Formula	Space group	Functional	Result
Al5O6(BO3)	Cmc21	r²SCAN + spin-orbit coupling	hole-band spin splitting 1 meV; spin splitting of the conduction band 0.00 meV
monoclinic Ba4UN4	C2/m	r²SCAN+rVV10	magnetisation μ_0M 0.019 T; spin polarization at the Fermi level 21 %
gamma-calcium sulfate	P6422	r²SCAN + spin-orbit coupling	band gap E_g including spin-orbit coupling (r2SCAN) 6.54 eV
triclinic C21H16OS	P-1	r²SCAN+rVV10	energy above hull (E_hull) 174 meV atom⁻¹; energy of cohesion 5.28 eV/atom; ρ 1.37 g/cm³
orthorhombic MnAl2WO8	Cmmm	HSE	theoretical electronic band gap 2.32 eV
rhombohedral Mg2HfCo9	R-3m	r²SCAN	magnetisation μ_0M 1.04 T; spin polarization at the Fermi level -59 %
tetragonal Fe4Pd15Ag	P4/mmm	r²SCAN	ΔE_f -0.13 eV/atom
tetragonal Fr2EuBr4	I4/mmm	r²SCAN+rVV10	electron effective mass m_n* (density of states) 0.24 mₑ; effective density of states in the conduction band at 300 K 2.9e+18 cm⁻³; splitting between the lowest CB and the next like-spin CB 0.20 eV; energy separation to the opposite-spin conduction band minimum 0.05 eV; effective mass of holes 24 mₑ; hole DOS mass m_dh 17 mₑ
orthorhombic Rb(H2)(SeH)	Pmc21	r²SCAN+rVV10	a-axis hole mass m_h,a 0.57 mₑ; c-axis hole effective mass 1.9 mₑ
K3CrH7	Fmm2	r²SCAN	theoretical electronic band gap 3.02 eV
triclinic C13H9ClN4OS	P-1	r²SCAN+rVV10	effective mass of holes at 19° to the a-axis 11 mₑ; hole effective mass at 20° from the normal to the ac plane 24 mₑ
trigonal K3MgV2F9	P-3m1	r²SCAN+U	Bader partial charge averaged over K sites 0.89 e; Bader partial charge averaged over Mg sites 1.79 e; Bader partial charge averaged over V sites 1.61 e; Bader partial charge averaged over F sites -0.86 e
orthorhombic CsMgZn3P3	Pmm2	r²SCAN	energy above hull (E_hull) 6 meV atom⁻¹; energy of cohesion 2.64 eV/atom; ρ 4.16 g/cm³
tetragonal Mg4RhIn3	P4/mmm	r²SCAN	interband ε_2 at 0.5 eV 99; interband ε_2 at 0.75 eV 41; interband ε_2 at 1 eV 36; interband ε_2 at 1.25 eV 35; interband ε_2 at 1.5 eV 22; interband ε_2 at 2 eV 14
orthorhombic Pd7Cu2Au3	Fmmm	r²SCAN	density of states at the Fermi level with spin-orbit coupling 0.64 per eV per atom
triclinic CsCdFe2Cl8	P-1	r²SCAN+U+rVV10 shifted to the HSE06 gap	n(0) 1.87; high-frequency relative permittivity 3.50; refractive index at 589 nm 1.89; birefringence Δn at long wavelengths 0.037; 589 nm birefringence 0.031; E_onset (direct absorption, α = 1/μm) 1.26 eV